Crystal	Functional	Remark	Harmonic Gibbs free energy of adsorption at 10 Pa and 200 °C [eV]	Harmonic Gibbs free energy of adsorption at 10 Pa and 300 °C [eV]	Harmonic Gibbs free energy of adsorption at 10 Pa and 400 °C [eV]
Ni(PF3)4 adsorbed on Al-terminated NiAl(100)	optB88-vdW//rev-vdW-DF2	the same calculation in rev-vdW-DF2 missed its lab check on binding energies; some starts fell apart, so it may be short-lived	0.71	0.97	1.23